Crystal; Space group; Method; Remark; Result; measured
manganese(II) tungstate; P2/c; r2SCAN+U; without LO-TO splitting; highest phonon wavenumber at q = 0 (without LO–TO splitting) 872 cm-1; "highest zone-centre phonon = 885 cm⁻¹ (wolframite, 298 K, highest Raman-active mode, Ag; infrared modes not listed, Raman spectroscopy)"
Ir6Bi4O19; I23; r²SCAN; -; atomic volume 12.6 Å³/atom; -